First-principles data

We ran DFT (r2SCAN) on an O atom (bonded to 2 In and 1 Zn; 2.94 Å from the defect) at an O vacancy holding two H (charge 0; as two H on metals; the missing O was bonded to 1 In, 1 Ga and 1 Zn; nearest metals Ga at 1.7 Å, Zn at 2.0 Å, In at 2.6 Å, Zn at 3.0 Å and In at 3.6 Å) in reduced-density amorphous InGaZnO₄ (ρ = 5.24 g cm⁻³) (remark: not checked against measurements; a learned potential made the glass; includes a lasting rearrangement of the glass; with the core hole its sign may differ) and found that its initial-state O 1s binding-energy shift (relative to its element's mean in the defect-free film) is 0.52 eV and its initial-state O 1s binding-energy shift (relative to the same atom without the defect) is 0.51 eV.
We ran LAK ΔSCF on r²SCAN geometries on an O atom (bonded to 2 Hf at 2.02 to 2.15 Å and 1 Zr at 2.03 Å; 3.1 Å from the defect's centre; 4.2 Å into the orthorhombic Hf0.5Zr0.5O2 from the electrode's outer plane that the polarization points away from) at Si on Zr's site (3.2 Å into the orthorhombic Hf0.5Zr0.5O2 from the electrode's outer plane that the polarization points away from) in a stack of TiN(111)/orthorhombic Hf₀.₅Zr₀.₅O₂/TiN(111) stack with 5.6 additional O atoms per nm² (remark: atoms' shifts narrowly missed their lab check; one small model of the interface; the oxide has a head-to-head domain wall) and found that its core-level O 1s binding-energy shift (relative to the same atom without the defect) is -0.52 eV.
We ran r²SCAN on r²SCAN+rVV10 geometries on a Cl atom (bonded to Hf, and to 2 Ga of the surface) of intact adsorbed HfCl4 on clean β-Ga₂O₃(010) surface (surface coverage 0.73 nm⁻²) (remark: the surface is metastable, as it has a lower form; at best metastable, as a reacted form is lower; a bond of the surface opens) and found that its Bader charge of Cl (ground state) is -0.60 e, its Bader charge of Cl (with the core hole, counting its charge) is 0.03 e and its adsorbate's gain of Bader electrons with the core hole (which overstates the charge transfer) is 0.28.
When an O atom (neighbours In at 2.09 Å (which has 5 O), In at 2.12 Å (5 O), In at 2.24 Å (6 O), In at 2.50 Å (5 O); 2.54 Å from the defect) at interstitial H (charge -1; as H on metal; nearest metals In at 1.8 Å, In at 2.2 Å, In at 2.8 Å, In at 3.0 Å and In at 3.3 Å) in amorphous In-Zn-O with In:Zn = 5:1 is calculated with LAK on r²SCAN geometries (remark: such values missed their lab check; a learned potential made the glass; the structure isn't a minimum in HSE06; usually not the lowest form at this charge; the sign means little, as η is near 1), the quadrupole coupling C_Q of ¹⁷O is 3.19 MHz and the field-gradient asymmetry η is 0.99.
We ran harmonic transition-state theory on r²SCAN+rVV10//rev-vdW-DF2 on the reaction Ir(MeCp)(cod)* → Ir(cod)* + (MeCp)* on Ir(111) precovered with 5.6 CO per nm² (1.61 nm² cell, cod: 1,5-cyclooctadiene) (remark: the same calculation in rev-vdW-DF2 missed its lab check on clean surfaces' barriers; DFT didn't follow the whole path; may be too fast, as any rise to the separated fragments isn't counted) and found that its log10 of the forward rate constant in s⁻¹ (200 °C) is -0.3, its log10 of the forward rate constant in s⁻¹ (300 °C) is 1.9, its log10 of the forward rate constant in s⁻¹ (400 °C) is 3.5 and its log10 of the reaction probability per collision from the gas (300 °C, if the layer doesn't block it) is -4.7.
When a Zn atom (neighbours O at 1.95, 1.97, 2.04 and 2.05 Å; nearest metal Zn at 2.84 Å; 6.15 Å from the defect) at an O vacancy holding one H (charge 0; as H on metal; the missing O was bonded to 1 In and 2 Zn; nearest metals Zn at 1.8 Å, Zn at 1.9 Å, In at 2.5 Å, Zn at 2.8 Å and In at 3.0 Å) in amorphous In-Ga-Zn oxide (In:Ga:Zn = 1:1:4) is calculated with DFT (r2SCAN) (remark: a learned potential made the glass; this form is never the stable one in HSE06), the net s spin on the atom (in its PAW sphere) is 0.002 electrons, the net p spin on the atom (in its PAW sphere) is 0.002 electrons and the net d spin on the atom (in its PAW sphere) is 0.001 electrons.
We ran DFT (r2SCAN) on ZnTe (zinc telluride) (F4̄3m) (stretched along [111], otherwise unconstrained) and found that its volume change (at 1% tensile strain) is 0.5 %, its volume change (at 2.5% tensile strain) is 1.4 %, its volume change (at 5% tensile strain) is 3.0 %, its volume change (at 7.5% tensile strain) is 4.6 %, its volume change (at 10% tensile strain) is 6.4 % and its volume change (at 12.5% tensile strain) is 8.5 %.
We ran r²SCAN-D4//ωB97X-D3(BJ) on the oxidative addition RhH(CO)₃(g) + CH₃CH₂I(g) → RhH(C₂H₅)I(CO)₃(g) (remark: the same calculation in ωB97M-V missed its lab check on activation energies; backside and radical paths weren't searched) and found that its activation enthalpy at 298 K (from separated reactants, singlet path) is 89.8 kJ/mol.
When polar orthorhombic Hf₀.₅Zr₀.₅O₂ (space group 29) with cation-site Pr at 12.5% and compensating O vacancies on 3.12% of the O sublattice (cell and ions relaxed to zero stress, single Hf₁₄Zr₁₄Pr₄O₆₂ SQS cell) is calculated with DFT-PBEsol (remark: not checked against measurements; 4f levels left out), the computed band gap (counting any defect levels) is 3.67 eV.
When the recoil ejection of Hf from the surface of rearranged form of bare monoclinic HfO2(001), then modified (O replaced by S: 11.4 per nm²) (kick along the outward normal to the Hf atom, which has 2 Hf-O and 5 Hf-S bonds to the surface and lies 1.36 Å below the highest atom, 1.06 nm² cell at 0 K, one trajectory after a recoil of 21.3 eV, the departing fragment being the kicked atoms with any ligands that hung on them, less any that have broken away) is calculated with r²SCAN molecular dynamics, the force pulling the departing fragment back (at 89.97 fs) is 5.24 eV/Å, the force pulling the departing fragment back (at 108.99 fs) is 2.43 eV/Å, the force pulling the departing fragment back (at 129.56 fs) is 5.64 eV/Å, the force pulling the departing fragment back (at 161.64 fs) is 6.99 eV/Å, the force pulling the departing fragment back (at 260.75 fs) is 0.45 eV/Å and the force pulling the departing fragment back (at 319.02 fs) is -2.66 eV/Å.
When an O atom (neighbours Ga at 1.83 Å (which has 4 O), Ga at 1.84 Å (3 O), In at 2.15 Å (5 O); 2.96 Å from the defect) at an O vacancy holding one H (charge 0; as H on metal; the missing O was bonded to 1 In and 2 Ga; nearest metals Ga at 1.7 Å, Ga at 1.9 Å, In at 2.4 Å, Ga at 3.4 Å and Zn at 3.5 Å) in amorphous multicomponent oxide with In, Ga and Zn cations in a mole ratio of 1:4:1 is calculated with LAK on r²SCAN geometries (remark: not checked against measurements; a learned potential made the glass; it may ionize in a larger cell; this form is never the stable one in HSE06), the isotropic ¹⁷O hyperfine coupling is -68.4 MHz, the principal ¹⁷O hyperfine value (smallest in size) is -59.6 MHz, the principal ¹⁷O hyperfine value (middle in size) is -60.1 MHz and the principal ¹⁷O hyperfine value (largest in size) is -85.6 MHz.
When an intermediate of the gas-phase ligand exchange Ir(EtCp)(cod) + AlH3 → IrH(cod) + AlH2(EtCp) (singlet, with both the old and the new bonds; cod: 1,5-cyclooctadiene) is calculated with PBE0-D3(BJ)//ωB97X-D3(BJ) (remark: not checked against measurements), the enthalpy at 298 K relative to the separated reactants is -80.7 kJ/mol.
When Ge-Si oxidation in GeH(SiH₃)(OH)-SiH₃ (cluster model for SiGe) by peroxyethanoic acid with added HF, aqueous (3 extra explicit H2O, preassociated etchant at 1 mol/L, multistep oxidation) is calculated with LC-ωPBE-D3(BJ)/SMD//B3LYP-D4 (remark: this method missed its lab check; the change with temperature is unreliable; ωB97M-V's barriers for Ge and SiGe are far above those from measured etch rates), the log10 of the Eyring rate per bond in s⁻¹ (80 °C, 1 mol/L of preassociated etchant) is -3.5.
We ran DFT (r2SCAN) on an H atom (of a hydroxyl; nearest O at 0.966 and 2.97 Å; its O has Zn at 2.04 Å (which has 4 O), Zn at 2.07 Å (4 O), In at 2.36 Å (5 O)) at an O vacancy holding two H (charge +2; as one H on metal and a hydroxyl; the missing O was bonded to 1 In, 1 Ga and 2 Zn; nearest metals Zn at 2.0 Å, Zn at 2.0 Å, In at 2.2 Å, Ga at 2.4 Å and Zn at 3.4 Å) in amorphous In-Ga-Zn oxide (In:Ga:Zn = 1:1:2) (remark: such values missed their lab check, which had only other elements; a learned potential made the glass) and found that its quadrupole coupling C_Q of ²H is 0.306 MHz and its field-gradient asymmetry η is 0.01.
When the germanium-zirconium pair (Ge_La–Zr_La) in hexagonal lanthanum sesquioxide (most stable geometry for each charge state) is calculated with DD-r²SCAN (remark: not checked against measurements), the lowest principal value of the elastic dipole (positive if it expands the crystal) (charge +2, Fermi level at the valence band top) is -20.7 eV, the middle principal value of the elastic dipole (positive if it expands the crystal) (charge +2, Fermi level at the valence band top) is -16.9 eV and the highest principal value of the elastic dipole (positive if it expands the crystal) (charge +2, Fermi level at the valence band top) is 3.7 eV.
We ran r²SCAN on HSE06 geometries on the oxygen-hydrogen pair (O_P–Hᵢ) in zinc-blende indium monophosphide (F4̄3m) (defect charge +1, electron spin 1/2, point symmetry close to C_3v) (remark: this charge is never the stable one) and found that its net spin on all the H atoms is 0.24 electrons, its net spin on all the In atoms is 0.36 electrons, its net spin on all the O atoms is 0.07 electrons and its net spin on all the P atoms is 0.33 electrons.
When Cr on Zr's site in monoclinic ZrO2 (P21/c) (charge -1, spin 3/2, about C1 symmetry, nucleus: Zr with 7 O at 2.05 to 2.31 Å, 3.3 Å from the atom with the most spin) is calculated with PBEsol on HSE06 geometries (remark: hardly checked against measurements for such a metal; the isotropic part lacks core polarization), the axial ⁹¹Zr hyperfine coupling b (A∥ = a + 2b) is -0.37 MHz.
When the arsenic-tin pair (As_Si–Sn_Si) in α-quartz silicon(IV) oxide (P3₂21) (charge 0, spin 1/2, about C1 symmetry, nucleus: O with 1 Si at 1.63 Å and 1 As at 1.83 Å, 1.83 Å from the atom with the most spin) is calculated with hybrid DFT (HSE06) (remark: this charge is never the stable one), the principal ¹⁷O hyperfine value (smallest in size) is -100 MHz, the principal ¹⁷O hyperfine value (middle in size) is -100 MHz, the principal ¹⁷O hyperfine value (largest in size) is -213 MHz and the core-polarization part of the isotropic ¹⁷O hyperfine coupling is 29.6 MHz.
When an O atom (bonded to 1 In and 3 Zn; 3.23 Å from the defect) at an O vacancy (charge 0; the missing O was bonded to 4 Zn; nearest metals Zn at 1.6 Å, Zn at 1.8 Å, Zn at 1.8 Å, Zn at 2.2 Å and Zn at 2.7 Å) in amorphous In-Zn-O with In:Zn = 1:5 is calculated with HSE06 on r²SCAN geometries (remark: such values missed their lab check; a learned potential made the glass; it may ionize in a larger cell; the sign means little, as η is near 1), the quadrupole coupling C_Q of ¹⁷O is -2.68 MHz.
We ran HSE06 on r²SCAN geometries on an O atom (bonded to 3 In and 1 Ga; 3.28 Å from the defect) at an O vacancy (charge 0; the missing O was bonded to 1 In and 2 Ga; nearest metals Ga at 1.5 Å, In at 1.9 Å, Ga at 2.4 Å, In at 3.2 Å and Ga at 3.6 Å) in amorphous In-Ga-O with In:Ga = 1:2 (remark: such values missed their lab check; a learned potential made the glass) and found that its quadrupole coupling C_Q of ¹⁷O is 2.98 MHz.
We ran RPBE//rev-vdW-DF2 on CH₃OH(ads) → CH₂OH(ads) + H(ads) on Ru(0001) with 1.3 nm⁻² of preadsorbed 2,4-dimethylpentadienyl (1.59 nm² cell, dmpd: 2,4-dimethylpentadienyl) (remark: not checked against measurements) and found that its reaction energy (each species adsorbed separately) is 0.05 eV.
When a Ga atom (bonded to 5 O; 3.31 Å from the defect) at an O vacancy holding one H (charge +1; as H on metal; the missing O was bonded to 3 Ga; nearest metals Ga at 1.7 Å, Ga at 2.3 Å, Ga at 2.5 Å, Ga at 2.9 Å and Ga at 3.3 Å) in amorphous Ga-Zn-O with Ga:Zn = 5:1 is calculated with DFT (r2SCAN) (remark: such values missed their lab check; a learned potential made the glass), the quadrupole coupling C_Q of ⁷¹Ga is 14.5 MHz and the field-gradient asymmetry η is 0.30.
We ran RPBE on r²SCAN geometries on Zn on Mo's site in Mo3Si (Pm-3n) (remark: not checked against measurements) and found that its solution energy (against bulk Zn and bulk Mo) is 1.87 eV.
We ran r²SCAN+rVV10//rev-vdW-DF2 on the reaction Ti(CH3CH(CH3)O)4(g) + NH3(g) → TiN(s) + 3 CH3C(CH3)O(g) + CH3CH2CH3(g) + 3/2 H2(g) + H2O(g) (remark: this method missed its lab check, putting depositions too far uphill) and found that its electronic reaction energy is 3.05 eV, its reaction free energy with each gas at 1 bar (200 °C) is -0.84 eV, its reaction free energy with each gas at 1 bar (300 °C) is -1.52 eV and its reaction free energy with each gas at 1 bar (400 °C) is -2.20 eV.